Computed values

Calculations on Er incorporated on the Ga sublattice in ordered Ga$_{0.125}$Al$_{0.875}$N (Cm) (ordered alloy) with HSE (remark: this charge state isn't settled) yield a distance from the Er atom to its nearest neighbour, N (charge 0) of 2.14 Å and a displacement of the Er atom from the lattice site (charge 0) of 0.06 Å. With HSE, we obtain for Er on In's site in InAl7N8 (Cm) (an ordered alloy) a distance from the Er atom to its nearest neighbour, N (charge +1) of 2.12 Å, a displacement of the Er atom from the lattice site (charge +1) of 0.14 Å, a distance from the Er atom to its nearest neighbour, N (charge 0) of 2.13 Å and a displacement of the Er atom from the lattice site (charge 0) of 0.04 Å.